At the rev-vdW-DF2 level, *AlH(CH3)2F → *Al(CH3)2F + *H on Al3Ti(110) (Al-terminated) (remark: this method missed its lab check) shows an activation barrier from the adsorbed reactant of 0.07 eV.
According to DFT-r2SCAN, an In atom (bonded to 6 O; 2.66 Å from the defect) at an O vacancy holding one H (charge -1; as H on metal; the missing O was bonded to 2 In and 2 Zn; nearest metals Zn at 1.8 Å, In at 2.0 Å, Zn at 2.3 Å, In at 2.7 Å and In at 3.7 Å) in amorphous In-Ga-Zn oxide (In:Ga:Zn = 5:1:6) (remark: such values missed their lab check, which had only other elements; a learned potential made the glass; it may ionize in a larger cell; metals trap two of the electrons, and in HSE06 such forms are almost never as stable as charge +1) has a quadrupole coupling C_Q of ¹¹⁵In of 226 MHz and a field-gradient asymmetry η of 0.77.
According to ωB97M-V/SMD//B3LYP-D4, the second transition state in the aqueous cleavage of the Si-O bond of Si(OH)3-OAs(OH)2 (a cluster model of arsenic-doped oxide) by F⁻ (3 further explicit waters, etchant at 1 mol/L, associative path; at this point: Si-O breaks) has a Si-O Wiberg bond order (bond to the leaving group) of 0.24, an intrinsic atomic orbital charge on the central Si of 1.92 e and an intrinsic atomic orbital charge on the leaving O of -0.95 e.
At the scalar-relativistic r2SCAN level, an isolated neutral Ni–Au atom pair (lowest electronic state found, spin-unrestricted) shows a net number of unpaired spins (0.35 Å apart) of 1, a net number of unpaired spins (0.4 Å apart) of 1, a net number of unpaired spins (0.45 Å apart) of 1, a net number of unpaired spins (0.5 Å apart) of 1, a net number of unpaired spins (0.6 Å apart) of 1 and a net number of unpaired spins (0.7 Å apart) of 1.
According to r2SCAN+rVV10//rev-vdW-DF2, MoO2I2 [C2/c] (remark: not checked against measurements; has imaginary modes; its phonons are doubtful) has a harmonic enthalpy of formation at 298 K (from solid Mo and O2 gas at 1 bar and I2 gas at 1 bar) of -1.385 eV/atom.
According to DFT-HSE06, an O atom (bonded to 2 Si at 1.63 Å with an angle of 135°; 4.0 Å from the defect's centre; 4.5 Å into the amorphous SiO2 from the interface) at interstitial H (charge +1; 6.7 Å into the amorphous SiO2 from the interface) in a stack of m-HfO2(001)/a-SiO2 heterostructure (remark: one small model of the interface) has an intrinsic-atomic-orbital (IAO) charge of O (ground state) of -0.91 e.
According to optB88-vdW//rev-vdW-DF2, the decomposition of surface-bound CH3C(CH)O to surface-bound CH3C(C)O and hydrogen adatom on Co(0001) (remark: the same calculation in rev-vdW-DF2 missed its lab check) has an activation barrier from the adsorbed reactant of 0.69 eV.
At the rev-vdW-DF2 level, RuO(acac)(a) → RuO(a) + acac(a) on ruthenium(10-11) (acac: acetylacetonate) (remark: this method puts whole depositions too far uphill) shows a reaction energy (each species adsorbed separately) of -0.20 eV.
According to DFT-r2SCAN, an O atom (bonded to 2 In, 1 Ga and 1 Zn; 2.92 Å from the defect) at interstitial H (charge -1; as H on metal; nearest metals Zn at 1.8 Å, In at 1.9 Å, Zn at 2.4 Å, In at 3.3 Å and Zn at 3.4 Å) in amorphous 2:1:2 indium-gallium-zinc oxide (remark: such values missed their lab check; a learned potential made the glass; usually not the lowest form at this charge) has a quadrupole coupling C_Q of ¹⁷O of -2.00 MHz and a field-gradient asymmetry η of 0.37.
According to RPBE//r2SCAN+rVV10, the reaction O(surface) + 2 HBr(g) → 2 Br(surface) + H2O(g) on initially clean anatase TiO2(101) after substitution of 3.4 O atoms per nm², each by 2 Br (1.16 nm² cell) (remark: not checked against measurements) has a mean reaction energy (from zero up to this coverage) of -0.06 eV and a mean reaction energy (from 2.6 per nm² up to this coverage) of 0.66 eV.
According to ωB97M-V/C-PCM//B3LYP-D4, Si–N bond cleavage in the silicon nitride cluster model Si(NH2)3-NHSiH3 by F⁻ with NH4⁺ in aqueous solution (3 further explicit waters, etchant at 1 mol/L, its parts already together, associative path) (remark: this method missed its lab check; in ωB97M-V/SMD it lies below a neighboring minimum, so is no barrier from that side) has a Gibbs energy of the third transition state relative to the separated reactants (Si-N breaks, 25 °C) of 27.4 kJ/mol.
According to r2SCAN+rVV10, an N atom (in a molecule with no bond to the surface; bonded to 2 C; accepting an H bond from O) of intact adsorbed pyridine on SiO2 (amorphous, 4.1 surface OH per nm²) (coverage 0.69 per nm²) (remark: one small patch, and a learned potential made the glass; the surface is metastable, as it has a lower form) has a bond length N-C of 1.34 Å, a hydrogen-bond length from H to its acceptor (accepted from O) of 1.54 Å and a height above the adsorbate-free surface's top heavy atom of -0.2 Å.
At the PBEsol (partly with r2SCAN force constants) + T-matrix and Boltzmann transport level, a copper substitutional on silicon in 3C-SiC [F-43m] (neutral, 3 unpaired electrons, 1e20 defects/cm³) (remark: the same calculation in r2SCAN missed its lab check; leaves out scattering by the defect's spin or reorientation; from a small supercell, whose images affect the defect strongly) shows a mean phonon-defect scattering rate from the mass change alone (2 THz) of 0.14 ns⁻¹, a mean phonon-defect scattering rate from the mass change alone (3 THz) of 0.86 ns⁻¹, a mean phonon-defect scattering rate from the mass change alone (4 THz) of 3.9 ns⁻¹, a mean phonon-defect scattering rate from the mass change alone (6 THz) of 66 ns⁻¹, a mean phonon-defect scattering rate from the mass change alone (8 THz) of 95 ns⁻¹ and a mean phonon-defect scattering rate from the mass change alone (12 THz) of 44 ns⁻¹.
At the rev-vdW-DF2 level, dissociation of surface-bound cyclo[CH2CH2CH2CHCH] into cyclo[CH2CH2CHCHCH]* and H* on NiSi2(111) terminated by Si shows a C-H distance in the transition state (breaking bond) of 1.37 Å, a magnitude of the transition state's imaginary frequency (rigid slab) of 779 cm-1, a net Bader charge on the adsorbate in the transition state of -0.51 e and a zero-point correction to the forward barrier of -0.19 eV.
According to LAK on r2SCAN geometries, diamond-structure Si (Fd-3m) in which Bi replaces 1.56% of the atoms (N_Bi = 7.7×10²⁰ cm⁻³) (periodic array of neutral dopants, at the undoped r2SCAN lattice, no spin-orbit coupling) (remark: the same calculation in HSE06 missed its lab check) has a Fermi level above the valence band edge of 1.275 eV.
According to DFT-r2SCAN, the 24 Ga atoms in low-density a-InGaZnO4 (ρ = 5.24 g/cm³) (defect-free, quenched sample 5) (remark: not checked against measurements; a learned potential made the glass) has a mean initial-state Ga 1s binding-energy shift (of the 23 bonded to 4 O, relative to the mean of all) of -0.02 eV.
According to r2SCAN+rVV10, wurtzite ZnO with Mg on 58.3% of the cation sites (stress-free, one quasi-random Mg28Zn20O48 cell) has a mean Born effective charge of Mg (perpendicular to c) of 1.86 e, a mean Born effective charge of Mg (along c) of 1.94 e, a mean Born effective charge of Zn (perpendicular to c) of 1.96 e, a mean Born effective charge of Zn (along c) of 2.00 e, a mean Born effective charge of O (perpendicular to c) of -1.90 e and a mean Born effective charge of O (along c) of -1.97 e.
At the r2SCAN (VASP) level, Fe_In at the ISF on the (111) plane in InP [F-43m] (charge 0) shows a magnetic moment of Fe (on the site nearest the fault plane) of 3.60 μB and a magnetic moment of Fe (far from the fault) of 3.60 μB.
According to PBEsol ΔSCF on r2SCAN geometries, a substitutional arsenic dopant adjacent to a substitutional tellurium dopant in diamond cubic Si (charge +1, atom: As with 3 Si at 2.35 to 2.36 Å, part of the defect) (remark: such values missed their lab check; one k-point can split like atoms by about 0.3 eV) has a core-level As 3d binding-energy shift (relative to As on Si's site at charge +1) of -1.02 eV.
At the HSE06 ΔSCF on r2SCAN+rVV10 geometries level, a Cl atom (bonded to Hf, and to Hf of the surface; accepting an H bond from O; one of 2 alike) of intact adsorbed HfCl4 on hydroxylated monoclinic HfO2(-111) surface (2.3 terminal OH/nm², 2.3 bridging OH/nm²) (coverage 0.76 per nm²) (remark: its lab check passed, but had no case like this; partly dissociated, with a bond stretched by over 18%; at best metastable, as a reacted form is lower; a bond of the surface opens) shows a core-level Cl 2p3/2 binding energy (from the vacuum level of the adsorbate-free surface, calibrated to one measured line) of 203.76 eV.
According to harmonic transition-state theory on rev-vdW-DF2, the reaction Ni(EtCp)2* → Ni(cyclo[C(CHCH3)CHCHCHCH])(EtCp)* + H* on Al/Ni-terminated NiAl(110) (remark: this method missed its lab check on barriers) has a log10 of the forward rate constant in s⁻¹ (200 °C) of 4.8, a log10 of the forward rate constant in s⁻¹ (300 °C) of 6.1, a log10 of the forward rate constant in s⁻¹ (400 °C) of 7.0, a log10 of the backward rate constant in s⁻¹ (300 °C, per site at unit coverages) of 3.1 and a log10 of the reaction probability per collision from the gas (300 °C) of -4.2.
At the PBEsol on HSE06 geometries level, the nitrogen interstitial in α-Al2O3 (charge +2, spin 1/2, about C1 symmetry, nucleus: O with 4 Al at 1.87 to 2.00 Å, 2.32 Å from the atom with the most spin) (remark: a lower, rearranged state exists) shows an isotropic ¹⁷O hyperfine coupling a of -10.0 MHz, an axial ¹⁷O hyperfine coupling b (A∥ = a + 2b) of -10.6 MHz, a quadrupole coupling eQVzz/h of ¹⁷O of 2.13 MHz and a net spin on the atom (in its Voronoi cell) of 0.062 electrons.
According to RPBE ΔSCF on r2SCAN+rVV10 geometries, a surface Co atom (bonded to 7 Si, and to S of the adsorbate; 0.5 Å below the adsorbate-free surface's top heavy atom) beside reacted H2S (split into SH (on Co and Si) and H (on Co)) on clean Si-Co-Si trilayer-terminated CoSi2(111) (coverage 0.91 per nm²) (remark: its lab check passed, but had no case like this; other products may be lower) has a core-level Co 2p3/2 binding-energy shift (relative to the substrate's own line) of -0.18 eV.
At the transition-state theory on optB88-vdW//r2SCAN+rVV10 level, HfI4 adsorbed on a full inhibitor layer of acetic acid (bound by AcOH + NH2* → C2H3O2* + NH3; 4.3 per nm²), less one molecule per cell, on amorphous Si3N4 with 4.3×10¹⁴ cm⁻² NH2 and 4.3×10¹⁴ cm⁻² NH (1.16 nm² cell, gas at 10 Pa) (remark: not checked against measurements; one patch of a glass that a learned potential made; the slab has a lower form; with estimated vibrations) shows a log10 of the equilibrium fractional coverage by the intact molecule, ignoring reactions (250 °C) of 0.0.
At the RPBE level, O segregated to the coincidence interface between Rh(111) and Ti(0001) (one solute atom per 1.00 nm², matched at 16:13 surface cells, rotated by 13.9°, Ti strained by 1.6% and 1.6%) (remark: the same calculation in r2SCAN missed its lab check; an idealized interface, with no sites tried inside the Ti; a lower structure may exist; the conductor would break within itself first) shows a Rice-Wang change in the work of separation per solute atom (negative if embrittling) (solute on the Ti fracture surface) of -1.58 eV.
According to DFT-HSE06, interstitial F next to interstitial F in wurtzite GaN [P63mc] (charge -1, spin 1/2, about Cs symmetry, nucleus: N with 4 Ga at 1.92 to 1.97 Å, 2.76 Å from the atom with the most spin) has a principal ¹⁴N hyperfine value (smallest in size) of 0.79 MHz, a principal ¹⁴N hyperfine value (middle in size) of 0.96 MHz, a principal ¹⁴N hyperfine value (largest in size) of 4.46 MHz and a core-polarization part of the isotropic ¹⁴N hyperfine coupling of -0.88 MHz.
At the optB88-vdW//rev-vdW-DF2 level, the reaction Co(Me-amd)2* → Co(Me-amd)* + Me-amd* on Al/Co-terminated CoAl(110) (Me-amd: N,N'-dimethylacetamidinate) (remark: this method puts whole depositions too far uphill) shows a reaction energy (each species adsorbed separately) of -0.13 eV.
At the r2SCAN+rVV10 level, Sb-doped wurtzite AlN with Sb on 16.7% of cation sites (stress-free, one quasi-random Al40Sb8N48 cell) shows a mean Bader charge of Al of 2.49 e, a mean Bader charge of Sb of 1.47 e and a mean Bader charge of N of -2.32 e.
At the RPBE//r2SCAN+rVV10 level, the reaction N2H4 → NH2* + NH2* (dissociative adsorption) on uncovered W(110) surface (1.13 nm² cell) (remark: r2SCAN+rVV10 missed its lab check on barriers) shows an activation barrier (from the adsorbed state) of 0.25 eV, a transition-state energy (relative to the separated reactants) of -0.77 eV and a reverse barrier of 2.44 eV.
According to B2GP-PLYP-D3(BJ)//ωB97X-D3(BJ), the Cl⁻ + SnClBr⁺ ion-pair channel of gas-phase SnCl2Br under electron impact (remark: not checked against measurements) has a thermochemical threshold energy at 0 K of 8.00 eV.
At the ωB97M-V/C-PCM//B3LYP-D4 level, the aqueous cleavage of the Ge-O bond of Ge(OH)3-OSiH3 (a cluster model of SiGe's oxide) by water (helped by NH3) (3 further explicit waters, etchant at 1 mol/L, associative path) (remark: this method missed its lab check) shows a Gibbs energy of the reactant complex relative to the separated reactants (25 °C) of 26.8 kJ/mol, a Gibbs energy of the first transition state relative to the separated reactants (Ge-O forms and H transfer, 25 °C) of 34.7 kJ/mol, a Gibbs energy of the intermediate relative to the separated reactants (adduct, 25 °C) of 8.5 kJ/mol, a Gibbs energy of the second transition state relative to the separated reactants (Ge-O breaks, 25 °C) of 42.5 kJ/mol and a Gibbs energy of the product complex relative to the separated reactants (25 °C) of 23.5 kJ/mol.
At the ωB97M-V//ωB97X-D3(BJ) level, the gas-phase dissociative electron attachment e⁻ + CoCp(C2H4) → Co(C2H4) + Cp⁻ (remark: not checked against measurements; a ground state's spin is unsure; spin-contaminated) shows a thermochemical threshold energy at 0 K of 2.18 eV.